First-principles data

| compound | symmetry | system | method | remark | result |
|---|---|---|---|---|---|
| V2W5 | - | film, in (001) orientation,, about 14 Å thick ({310} on the underlying cubic axes) | HSE | - | near-Fermi-level density of states (DOS, window half-width ≈ 0.2 eV) 0.492 states/eV per atom |
| (11-20) Nb2CN surface | #187 | 7.5 Å film | GGA-PBEsol | - | near-Fermi-level density of states (DOS, window half-width ≈ 0.2 eV) 0.729 states/eV per atom |
| (10-10) CaVGe3 surface | #194 | 15.9 Å film | GGA-PBEsol | - | near-Fermi-level density of states (DOS, window half-width ≈ 0.2 eV) 0.367 states/eV per atom |
| La3Au2Si4 | #12 | - | BEEF-vdW | - | near-Fermi-level density of states (DOS, window half-width ≈ 0.2 eV) 0.523 states/eV per atom |
| (110) ordered Hf0.5Zr1.5Au surface | #99 | 6.9 Å film | GGA-PBEsol | - | near-Fermi-level density of states (DOS, window half-width ≈ 0.2 eV) 1.514 states/eV per atom |
| (10-10) RhNi2Te6 surface | #162 | 5.8 Å film | r2SCAN+rVV10 | - | near-Fermi-level density of states (DOS, window half-width ≈ 0.2 eV) 0.840 states/eV per atom |
| AgAl | P4/mmm | (100) surface, 7.1 Å film | vdW-DF | doubtful | near-Fermi-level density of states (DOS, window half-width ≈ 0.2 eV) 0.387 states/eV per atom |
| ScPdGa | P-6m2 | (11-20) surface, 8.7 Å film | GGA-PBEsol | - | near-Fermi-level density of states (DOS, window half-width ≈ 0.2 eV) 0.747 states/eV per atom |
| (010) Ti6CoCu5 surface | #35 | 12.9 Å film | r²SCAN | - | near-Fermi-level density of states (DOS, window half-width ≈ 0.2 eV) 0.670 states/eV per atom |
| Pt2PdTe6 | - | (11-20) film, about 10 Å thick ({10-10} on the underlying hexagonal axes), with Se for the outermost Te | HSE | - | near-Fermi-level density of states (DOS, window half-width ≈ 0.2 eV) 0.300 states/eV per atom |
| (010) Y6C2PS3 surface | #12 | 5.6 Å film | HSE12 | - | near-Fermi-level density of states (DOS, window half-width ≈ 0.2 eV) 0.171 states/eV per atom |
| (10-10) Ti4Nb3Pt2 surface | #164 | 7.7 Å film | r²SCAN | - | near-Fermi-level density of states (DOS, window half-width ≈ 0.2 eV) 0.870 states/eV per atom |
| Nb2In5 | - | film, in (100) orientation,, about 10 Å thick, with Ga for the outermost In | mBEEF | - | near-Fermi-level density of states (DOS, window half-width ≈ 0.2 eV) 0.711 states/eV per atom |
| (100) WAg surface | #67 | 6.3 Å film | r2SCAN+SOC | - | near-Fermi-level density of states (DOS, window half-width ≈ 0.2 eV) 0.550 states/eV per atom |
| KAgF3 (potassium trifluoroargentate(II)) | #62 | (100) facet, 9.2 Å film | GGA-PBEsol | - | near-Fermi-level density of states (DOS, window half-width ≈ 0.2 eV) 0.237 states/eV per atom |
| Ta2C (tantalum hemicarbide) | #162 | (10-10) facet, 7.8 Å film | r²SCAN | - | near-Fermi-level density of states (DOS, window half-width ≈ 0.2 eV) 0.524 states/eV per atom |
| (10-10) Y3NiZn2Al3 surface | #189 | 6.0 Å film | HISS | - | near-Fermi-level density of states (DOS, window half-width ≈ 0.2 eV) 0.668 states/eV per atom |
| (10-10) La3In2Ga surface | #164 | 4.7 Å film | HSE | - | near-Fermi-level density of states (DOS, window half-width ≈ 0.2 eV) 0.617 states/eV per atom |
| Au3Ag2Zn2 | #12 | - | HSE | - | near-Fermi-level density of states (DOS, window half-width ≈ 0.2 eV) 0.226 states/eV per atom |
| ZrCrAlC | #187 | - | BEEF-vdW | - | near-Fermi-level density of states (DOS, window half-width ≈ 0.2 eV) 0.672 states/eV per atom; spin polarisation near the Fermi level 36.50 %; maximum spin magnetic moment on a single atom 1.530 μB |
| (11-20) AgAl7 surface | #166 | 5.7 Å film | HSE | doubtful | near-Fermi-level density of states (DOS, window half-width ≈ 0.2 eV) 0.363 states/eV per atom |
| Nb2IrS6 | #12 | ultrathin sheet, 1 layer | vdW-DF | - | near-Fermi-level density of states (DOS, window half-width ≈ 0.2 eV) 0.170 states/eV per atom |
| (100) La5SnTe4 surface | #87 | 10.2 Å film | HSE | doubtful | near-Fermi-level density of states (DOS, window half-width ≈ 0.2 eV) 0.395 states/eV per atom |
| (001) TaRh2 surface | #141 | 17.9 Å film | r2SCAN+SOC | - | near-Fermi-level density of states (DOS, window half-width ≈ 0.2 eV) 0.520 states/eV per atom |
| RuB (ruthenium monoboride) | #71 | (100) facet, 5.8 Å film | r²SCAN | - | near-Fermi-level density of states (DOS, window half-width ≈ 0.2 eV) 0.494 states/eV per atom |
| CaZn2Sb2 | Amm2 | (010) surface, 12.9 Å film | optPBE-vdW | - | near-Fermi-level density of states (DOS, window half-width ≈ 0.2 eV) 0.087 states/eV per atom |
| AlBiS2 | P2/c | (001) surface, 11.8 Å film | r²SCAN | - | near-Fermi-level density of states (DOS, window half-width ≈ 0.2 eV) 0.149 states/eV per atom |
| Nb4Mo | - | film, in (110) orientation,, about 10 Å thick ({310} on the underlying cubic axes) | r²SCAN | - | near-Fermi-level density of states (DOS, window half-width ≈ 0.2 eV) 0.986 states/eV per atom |
| GeO2 (germanium dioxide) | - | film, in (001) orientation,, about 10 Å thick, with Se for the outermost O | r²SCAN | - | near-Fermi-level density of states (DOS, window half-width ≈ 0.2 eV) 0.071 states/eV per atom |
| Ti4Co5Cu | P4/mmm | - | HSE | - | near-Fermi-level density of states (DOS, window half-width ≈ 0.2 eV) 0.548 states/eV per atom |
| TaSn2Se6 | C2/m | sheet, 2 layers | MS-PBEl | - | near-Fermi-level density of states (DOS, window half-width ≈ 0.2 eV) 0.188 states/eV per atom |
| (100) VZnGa2 surface | #119 | 3.6 Å film | r²SCAN | doubtful: the cells may differ in a second way, such as a distortion that only some of them made, so their differences needn't come from the stated change | near-Fermi-level density of states (DOS, window half-width ≈ 0.2 eV) 0.918 states/eV per atom |